When MgIn2S4 (No. 227) is calculated with the study of doping limits (r²SCAN, against HSE06's band edges), the n-type doping limit below the CBM is 0.26 eV and the p-type Fermi level limit above Ev is 1.32 eV.
We ran r2SCAN on the (012) surface of Be2GeSiN4 (Pc) and found that its γ_surf is 2.30 J m-2.
When Sc4TiN5 (No. 139) (temperature: 1600) is calculated with PET-MAD, by classical dynamics, the mean CLTE, 300 K to 1600 K (MD, universal potential) is 11.6 10⁻⁶/K.
We ran r²SCAN+rVV10 on Hf3SnO8 (P-1) and found that its area-weighted mean surface energy from the Wulff construction is 1.61 J m-2, its dominant facet family's share of the equilibrium crystal shape (ECS) area is 22 %, its particle flatness (Wulff model) is 1.1, its Wulff shape elongation is 1.01, its Wulff shape sphericity Ψ is 0.897 and its E_f of a 5 nm nanoparticle is -3.191 eV per atom.
We ran HSE06 on Ag18CoN6Se5O18 (No. 143) and found that its computed band gap is 0.57 eV.
We ran r²SCAN+rVV10 on NiCu2 (No. 164) and found that its cell volume per atom is 10.9 Å3/atom.
When a (010) slab of monoclinic ZnWO4 is calculated with r²SCAN+rVV10, the CBM depth below vacuum (semi-local functional) is 4.11 eV and the IE (semilocal DFT) is 7.37 eV.
We ran r2SCAN on Na2Te2O7 (No. 74) (face: (0 1 1)) and found that its surface energy γ of the (011) face with its energetically favored termination is 0.79 J m-2.
We ran r2SCAN on Ca2Fe2Ge2N (No. 12) and found that its cell volume per atom is 16.9 Å3/atom.
When jagüéite (Cu2Pd3Se4) is calculated with r2SCAN, the cell volume per atom is 17.8 Å3/atom.
When the (11-1) surface of Na2Pb3S4 (C2/m) is calculated with r²SCAN+rVV10, the γ_surf is 0.34 J m-2.
We ran r2SCAN on LuFe10Si2 (C2/m) and found that its formation energy is -0.19 eV per atom.
When Ta2Fe3Ge (No. 194) is calculated with r²SCAN+rVV10, the formation energy is -0.26 eV per atom.
We ran r²SCAN+rVV10 on a (112) slab of La3Zn11 (No. 71) and found that its γ_surf is 1.32 J m-2.
We ran r2SCAN on CaReB4 (Cmmm) and found that its bulk modulus K is 209 GPa.
When ZrMnB4 (No. 55) is calculated with revTPSS, the ρ is 6.03 g/cc and the density of states at the Fermi energy is 0.27 per eV per atom.